According to B3LYP-D4/C-PCM, the second transition state in the aqueous cleavage of the Si-O bond of Si(CH=CH2)(CH3)2-OSiH3 (a cluster model of a silylated oxide or low-k film) by F⁻ (3 further explicit waters, etchant at 1 mol/L, associative path; at this point: Si-O breaks) has an interatomic distance r(Si-O) for the bond to the departing group of 2.328 Å and an imaginary-mode frequency ν_i (magnitude) of 104 cm^-1.
At the B3LYP-D4/C-PCM level, the third intermediate in the aqueous cleavage of the Si-O bond of SiF3-OHf(OH)3 (a cluster model of a silicate of Hf) by HF with H3O⁺ (3 further explicit waters, etchant at 1 mol/L, its parts already together, associative path; at this point: adduct) shows an interatomic distance r(Si-O) for the bond to the departing group of 1.803 Å.
According to B3LYP-D4/C-PCM, the intermediate formed during F⁻-induced Si–O scission of the SiO2 model cluster Si(OH)2F-OSi(OH)3 in water (4 further explicit waters, etchant at 1 mol/L, associative path; at this point: adduct) has an interatomic distance r(Si-O) for the bond to the departing group of 1.653 Å.
According to B3LYP-D4/C-PCM, the first-formed intermediate in the aqueous reaction of H3PO4 with the SiO2 model cluster Si(OSiH3)(OH)2-OSiH3 that cleaves the silicon–oxygen bond (6 further explicit waters, etchant at 1 mol/L, associative path; at this point: adduct) has an interatomic distance r(Si-O) for the bond to the departing group of 1.679 Å.
At the B3LYP-D4/C-PCM level, the first transition state in the aqueous cleavage of the Si-O bond of Si(NH2)3-OSiH3 (a cluster model of silicon oxynitride) by F⁻ with NH4⁺ (3 further explicit waters, etchant at 1 mol/L, its parts already together, associative path; at this point: Si-O forms and H transfer) shows an interatomic distance r(Si-O) for the bond to the departing group of 1.629 Å, an imaginary-mode frequency ν_i (magnitude) of 46 cm^-1, a length of the partially formed Si-O bond of 2.652 Å and an angle between the forming bond and the leaving-group bond of 82 degrees.
According to B3LYP-D4/C-PCM, the second intermediate in the aqueous cleavage of the Si-O bond of Si(C6H5)(OH)2-OSiH3 (a cluster model of a low-k film or a silane's monolayer) by HF2⁻ (3 further explicit waters, etchant at 1 mol/L, associative path; at this point: adduct) has an interatomic distance r(Si-O) for the bond to the departing group of 1.904 Å, a Si–F distance to the incoming group of 1.721 Å and a ∠(new ligand–central atom–leaving group) of 175 degrees.
According to B3LYP-D4/C-PCM, the second intermediate of Si-O bond breaking in the aqueous etching of SiO2 by H3PO4 (modeled with the SiF3-OSi(OH)3 cluster) (no further explicit waters, etchant at 1 mol/L, associative path; at this point: adduct) has an interatomic distance r(Si-O) for the bond to the departing group of 1.982 Å.
According to B3LYP-D4/C-PCM, the fourth transition state in the aqueous cleavage of the Si-O bond of Si(OH)3-OC2H5 (a cluster model of deposited SiO2) by water (3 further explicit waters, in pure water, associative path; at this point: Si-O breaks) has an interatomic distance r(Si-O) for the bond to the departing group of 2.243 Å and an imaginary-mode frequency ν_i (magnitude) of 124 cm^-1.
According to B3LYP-D4/C-PCM, the second transition state in the aqueous cleavage of the Si-O bond of Si(OH)2-O in the ring Si(OH)2O(SiH2O)2 (a cluster model of strained SiO2) by HF with HCl (3 further explicit waters, etchant at 1 mol/L, its parts already together, associative path; at this point: H transfer) (remark: the vibrations don't confirm a saddle) has an interatomic distance r(Si-O) for the bond to the departing group of 1.778 Å.
At the ωB97X-D3(BJ) level, the reactant complex of the gas-phase reaction Hf(CH3O)(MeCp)2(CH3) + cyclo[OSiH2OSiH2OSiH2] → Hf(OSiH2OSiH2OSiH2OCH3)(MeCp)2(CH3) (singlet; second reactant: a molecular model of a siloxane ring of three Si; surface modeled: silica) shows a Si-O bond distance (bond that forms during the reaction) of 1.87 Å and a MBO(Si–O) for the bond formed during the reaction of 0.56.
At the B3LYP-D4/C-PCM level, the first intermediate in Si–O bond rupture by aqueous HF2⁻ attack on a SiF3–OSiH3 cluster representing SiO2 (4 further explicit waters, etchant at 1 mol/L, associative path; at this point: adduct) shows an interatomic distance r(Si-O) for the bond to the departing group of 1.645 Å.
According to B3LYP-D4/C-PCM, the first intermediate in the aqueous cleavage of the Si-O bond of Si-OH at a corner of the cube Si8O12, whose other corners bear H (a cluster model of SiO2) by HF (3 further explicit waters, etchant at 1 mol/L, associative path; at this point: adduct) has an interatomic distance r(Si-O) for the bond to the departing group of 1.697 Å, a Si–F distance to the incoming group of 1.727 Å and a ∠(new ligand–central atom–leaving group) of 87 degrees.
According to B3LYP-D4/C-PCM, third intermediate, OH⁻(aq) cleavage of Si-O in SiF3-OSiH3 (cluster model of SiO2) (4 further explicit waters, etchant at 1 mol/L, associative path; at this point: adduct) has an interatomic distance r(Si-O) for the bond to the departing group of 1.817 Å.
According to B3LYP-D4/C-PCM, the fourth transition state in the aqueous cleavage of the Si-O bond of SiF3-OAl(OH)3⁻ (a cluster model of a silicate of Al) by HF (3 further explicit waters, etchant at 1 mol/L, associative path; at this point: H transfer) has an interatomic distance r(Si-O) for the bond to the departing group of 1.868 Å and an imaginary-mode frequency ν_i (magnitude) of 467 cm^-1.
According to B3LYP-D4/C-PCM, the first transition state in the aqueous cleavage of the Si-O bond of Si(OH)2-O in the ring Si(OH)2O(SiH2O)2 (a cluster model of strained SiO2) by HF with HCl (3 further explicit waters, etchant at 1 mol/L, its parts already together, associative path; at this point: Si-F forms and H transfer) has an interatomic distance r(Si-O) for the bond to the departing group of 1.646 Å, an imaginary-mode frequency ν_i (magnitude) of 216 cm^-1, a length of the partially formed Si-F bond of 2.136 Å and an angle between the forming bond and the leaving-group bond of 82 degrees.
According to B3LYP-D4/C-PCM, the first intermediate in the aqueous cleavage of the Si-O bond of SiF3-OHf(OH)3 (a cluster model of a silicate of Hf) by F⁻ (3 further explicit waters, etchant at 1 mol/L, associative path; at this point: adduct) has an interatomic distance r(Si-O) for the bond to the departing group of 1.613 Å.